DFT results

Task: estimate the rev-vdW-DF2 result for the band of the Ge-H stretch of GeH2 bonded to two Si (the higher in wavenumber of 2 such; one mode per cell) at the reacting site before the step Cl* + H* → HCl(g) (with one atom from each of two neighbouring top atoms that aren't dimerised (SiH-Cl and GeH-H); each site atom also has an outer H) on otherwise H-covered Si(001)-2×1 (2.4 nm² cell).
Answer: vibrational frequency in the harmonic approximation 2074 cm⁻¹

Q: What does r²SCAN+rVV10 give for the band of the Si-O stretch of O bonded to Hf and Si (mixed with the Hf-O stretch of O bonded to Hf and Si; motion of the slab's own bonds; one mode per cell) at the reacting site after the step O-H* + HfCp(NMe2)3 → O-Hf(C5H5)(NMe2)2* + HNMe2 on OH-terminated α-cristobalite SiO<sub>2</sub>(101) with 4.9 single Si-OH groups per nm² (1.6 nm² cell) (remark: such values missed their lab check in r2SCAN+rVV10; the product may have lower forms)?
A: The vibrational frequency in the harmonic approximation is 1057 cm⁻¹ and the harmonic frequency of the deuterated isotopologue (D replacing H) is 1056 cm⁻¹.

Task: estimate the r²SCAN+rVV10 result for the band of the Ge-H stretch of GeH3 bonded to Si (one mode per cell) at the reacting site after the step GeH4(g) → GeH3* + H* (at the two atoms of one dimer (bare Si and bare Si)) on clean Si0.5Ge0.5(001)-2×1 (2.5 nm² cell) (remark: the product may have lower forms).
Answer: vibrational frequency in the harmonic approximation 2133 cm⁻¹, anharmonic wavenumber ν̃_anh (Morse approximation) 2055 cm⁻¹ and harmonic frequency of the deuterated isotopologue (D replacing H) 1520 cm⁻¹

Q: What does r²SCAN+rVV10 give for the band of the torsion of OH bonded to Hf (mixed with the Hf-O stretch of OH bonded to Hf; one mode per cell) at the reacting site before the step OH* + CF3COOH → O2CCF3* + H2O on hydroxylated monoclinic HfO2(-111), with 2.3 terminal OH and 2.3 bridging OH per nm² (1.3 nm² cell) (remark: such values missed their lab check in r2SCAN+rVV10)?
A: The vibrational frequency in the harmonic approximation is 533 cm⁻¹.

Q: What does PBEsol at r²SCAN's lattice give for a magnesium–silicon defect pair (Mg<sub>Si</sub>–Si<sub>N</sub>) in beta-N<sub>4</sub>Si<sub>3</sub> in No. 176 (charge +3, C1 but nearly Cs symmetry, local vibrational mode: the highest of 2, mainly a stretch of N-Si) (remark: may depend on the cell's size and k-points; may lie within the host's longitudinal optical band)?
A: The vibrational frequency in the harmonic approximation is 1124 cm⁻¹.

Q: What does rev-vdW-DF2 give for the band of the Ti-F stretch of F bonded to Ti (mixed with the motion of the slab's own bonds; one mode per cell) on fluorinated rutile TiO2(110), with 5.2 terminal F and 5.2 bridging F per nm² (1.1 nm² cell) (remark: such values missed their lab check in r2SCAN+rVV10; one of several forms of this termination)?
A: The vibrational frequency in the harmonic approximation is 744 cm⁻¹.